DFT results

crystal  case  method  remark  shear DW energy (FK model) [eV/nm]  tensile domain-wall energy per unit length in the FK model [eV/nm]  Frenkel–Kontorova width of a tensile-type domain wall [nm]
antiparallel bilayer ZrSe2 sliding from AbC AcB to AbC BaC stacking  under 4 GPa of vertical compressive stress, atomic planes lettered upward, capitals mark anions  LDA  not checked against measurements  1.013  1.594  4.19
antiparallel bilayer HfSe2 sliding from AbC AcB to AbC BaC stacking  anion sites in capitals, lowest plane first, at a biaxial strain of -2%  optB86b-vdW  not checked against measurements; rough, as the gap is nearly or fully closed; sensitive to the choice of valence shells  0.656  1.051  7.27
an antiparallel bilayer of PtS2 sliding from AbC AcB to AbC BaC stacking  under a vertical pressure of 4 GPa, sites lettered from the bottom, anions in capitals  optB86b-vdW  not checked against measurements; sensitive to the choice of valence shells  1.367  2.277  3.29
a parallel bilayer of MoSe2 sliding from AbA BcB to AbA CaC stacking  at +4% biaxial strain, sites lettered from the bottom, anions in capitals  rev-vdW-DF2  not checked against measurements; sensitive to the choice of valence shells  0.858  1.383  5.05
parallel InSe homobilayer undergoing a sliding-induced stacking transition from AbbA BccB to AbbA CaaC  anion sites in capitals, lowest plane first, at a biaxial strain of -1%  optB86b-vdW  not checked against measurements; sensitive to the choice of valence shells  0.629  1.058  5.83
2L MoS2 (R-type, AbA BcB → AbA CaC sliding)  anion sites in capitals, lowest plane first, at a biaxial strain of -1%  optB86b-vdW  not checked against measurements; sensitive to the choice of valence shells  0.956  1.542  6.61
parallel-stacked bilayer H-MoTe2 sliding from AbA BcB to AbA CaC  anion sites in capitals, lowest plane first, at a biaxial strain of +2%  LDA  not checked against measurements  1.027  1.650  4.38
2L WSe2 (R-type, AbA BcB → AbA CaC sliding)  anion sites in capitals, lowest plane first, at a biaxial strain of -1%  r2SCAN+rVV10  not checked against measurements  0.915  1.440  7.30
an antiparallel bilayer of SnS2 sliding from AbC AcB to AbC BaC stacking  at +2% biaxial strain, sites lettered from the bottom, anions in capitals  r2SCAN+rVV10  not checked against measurements  0.735  1.185  5.69
bilayer α-In2Se3 with oppositely polarized layers (tetrahedral sides outward) sliding from AbBcA BaCcB into AbBcA CbAaC registry  anion sites in capitals, lowest plane first, at a biaxial strain of -4%  LDA  not checked against measurements; a layer's own planes slip at some shifts, so it may keep its form only by symmetry  0.660  1.285  6.84